Task: estimate the DFT-r2SCAN result for CoGeNp in No. 2.
Answer: total magnetic moment per atom 0.88 μB/atom

Task: estimate the DFT-r2SCAN result for CoGaLa$_{2}$Sn in No. 123.
Answer: volume 25.5 Å³ per atom

Q: What does DFT-r2SCAN give for Ca$_{2}$InZn$_{3}$ in No. 69?
A: The imaginary part of the dielectric constant due to interband transitions at 3 eV is 5.3 and the imaginary part of the dielectric constant due to interband transitions at 5 eV is 4.9.

Q: What does DFT-r2SCAN give for Cr$_{2}$Ni$_{9}$W in No. 123?
A: The formation energy is 0.01 eV per atom.

Q: What does DFT-r2SCAN give for IrPdGe2 in P21/m?
A: The maximum ρλ over the transport axes is 43.4 ×10⁻¹⁶ Ω m².

Task: estimate the r²SCAN+rVV10 result for Bi$_{2}$PtTe in No. 166.
Answer: nearest-neighbour Pt–Bi distance 2.82 Å and nearest-neighbour Bi–Te distance 3.24 Å

Task: estimate the DFT-r2SCAN result for Ca3Ga2O6 in I4/mmm.
Answer: average Bader charge of Ca 1.59 e, average Bader charge of Ga 1.93 e and average Bader charge of O -1.44 e

Task: estimate the r²SCAN+U shifted to the HSE06 gap result for Mn$_{2}$NbO$_{9}$Sr$_{3}$ in No. 164.
Answer: refractive index in the long-wavelength limit 2.54, ε$_{inf}$ 6.47, 589 nm refractive index 3.16, double refraction at long wavelengths 0.636, birefringence at a wavelength of 589 nm 1.521 and lowest photon energy with direct absorption coefficient α$_{dir}$ ≥ 1 μm⁻¹ 1.87 eV